Calculated properties

Compound  Case  Theory  Remark  log10 of the ratio of the uptake rate on Ru(0001) to that on Si3N4 at 150 °C  log10 of the ratio of the uptake rate on Ru(0001) to that on Si3N4 at 250 °C  log10 of the ratio of the uptake rate on Ru(0001) to that on Si3N4 at 350 °C
bare Ru(0001) versus amorphous Si3N4 with 4.3 NH2 and 4.3 NH per nm²  initial uptake of tetrakis(dimethylamido)titanium after the inhibitor bis(dimethylamino)dimethylsilane (100 Pa; a layer with a one-molecule gap in each cell wherever it stays), precursor at 10 Pa  transition-state theory on rev-vdW-DF2//r2SCAN+rVV10 (no better than guessing on published processes)  this method missed its lab check on sticking probabilities; first steps on ideal surfaces, not a film's selectivity; one patch of a glass that a learned potential made; the slab has a lower form; this approach missed its lab check on selectivity; uptake on Ru(0001) may be too high  -0.1  -0.6  -0.9